- double perovskite BYNO, +2.4% biaxial strain in the (001) plane: AM05 E_strained − E_unstrained 16.42 meV atom⁻¹, average of the two in-plane principal stresses (tension taken as positive) 6.799 GPa
- Mg7S2Te5 in R3m, rhombohedral: GW (G0W0@PBE) calculated minimum direct energy gap 2.873 eV
- thallium(I) orthovanadate (Tl3VO4) in Imm2, orthorhombic: PBEsol incompressibility 26 GPa
- SiMnSe4 in C2/m: rVV10 distance from selenium to the closest atom in its first coordination shell 2.495 Å, longest Se–neighbour distance in the first coordination sphere 2.510 Å
- Ta3ZnN in Cmcm: r2SCAN DOS near E_F (about ±0.2 eV) 0.347 states/eV per atom
- V6Cr5In in Immm: r2SCAN calculated density 7.266 g/cm3, mean nearest-neighbor separation 2.484 Å, lattice parameter a 4.191 Å, lattice parameter b 5.962 Å, unit-cell parameter c 12.45 Å, mean In-site bond distance (CN = 14) 2.791 Å
- Y2Pt3Pd3 in Pmmm, orthorhombic: SevenNet-l3i5 (machine-learned potential) G_Hill 51.66 GPa, polycrystalline Young's modulus (Hill) 138.7 GPa, VRH Poisson's ratio 0.342, polycrystalline longitudinal sound velocity 4.114 km/s, S-wave velocity of the polycrystalline material 2.015 km/s, θ_D^el 258.7 K
- TiAu2 in I4/mmm, +3.6% shear strain between [100] and [001]: PBEsol mean nearest-neighbor separation 2.749 Å, distance from gold to the closest atom in its first coordination shell 2.749 Å, longest Au–neighbour distance in the first coordination sphere 2.833 Å